ωB97M-V/SMD//B3LYP-D4 with no outer waters gives [Ag(CN)(H2O)2](aq) (distorted T-shaped, singlet, ligand bound by 1 C; ligand, in any protonation state: cyanide) an Ag–C(ligand) WBI of 0.53, a min. Ag–O(aqua) Wiberg bond order (WBO) of 0.04 and a highest Wiberg bond index (WBI) between Ag and a coordinated water molecule of 0.13.